Calculated properties

Formula  System  Theory  Remark  Thermochemical threshold energy at 0 K [eV]
the gas-phase ion-pair formation e⁻ + AlH2(SH) → AlH2⁺ + SH⁻ + e⁻  -  PBE0-D3(BJ)//ωB97X-D3(BJ)  not checked against measurements  9.03
electron-induced heterolytic cleavage SnF2I → SnFI⁺ + F⁻ in the gas phase  -  r2SCAN-D4//ωB97X-D3(BJ)  not checked against measurements  9.07
the gas-phase dissociative electron attachment e⁻ + MoCpH(CO)2 → MoCp(CO)2⁻ + H  -  ωB97M-V//ωB97X-D3(BJ)  not checked against measurements; a ground state's spin is unsure  1.27
the gas-phase dissociative ionization e⁻ + BCl(NMe2)2 → B(NMe2)2⁺ + Cl + 2 e⁻  -  r2SCAN-D4//ωB97X-D3(BJ)  not checked against measurements  10.17
gas-phase dissociative electron attachment e⁻ + Zn(iPr)2 → Zn(iPr) + iPr⁻  -  PBE0-D3(BJ)//ωB97X-D3(BJ)  not checked against measurements  2.76
gas-phase dissociative ionization e⁻ + CF3NO → CF2NO⁺ (much stretched) + F + 2 e⁻  parent molecule: trifluoronitrosomethane  CCSD(T)//ωB97X-D3(BJ)  a ground state's spin is unsure; DFT may falsely share the charge between the ion's pieces  13.91
gas-phase electron-impact dissociative ionization e + HNO3 → HONO⁺ + O + 2e  parent molecule: nitric acid  r2SCAN-D4//ωB97X-D3(BJ)  -  14.07
gas-phase dissociative ionization e⁻ + SnCl2(OMe2) → SnCl2 + Me2O⁺ + 2 e⁻  -  r2SCAN-D4//ωB97X-D3(BJ)  not checked against measurements  10.21
gas-phase electron-impact dissociative ionization e + ZrH2Cl2 → ZrH2Cl⁺ + Cl + 2e  -  B2GP-PLYP-D3(BJ)//ωB97X-D3(BJ)  not checked against measurements  12.73
loss of a neutral Ni atom on electron ionization of gaseous Ni(N2) to leave N2⁺ and 2 free electrons  -  ωB97M-V//ωB97X-D3(BJ)  not checked against measurements  16.18
the gas-phase dissociative electron attachment e⁻ + IrOCl4 → IrOCl3 + Cl⁻  -  ωB97M-V//ωB97X-D3(BJ)  not checked against measurements  -2.28
the gas-phase ion-pair formation e⁻ + Hf(CH2SiMe3)Cl3 → Hf(CH2SiMe3)Cl2⁺ (rearranged) + Cl⁻ + e⁻  -  r2SCAN-D4//ωB97X-D3(BJ)  not checked against measurements  7.52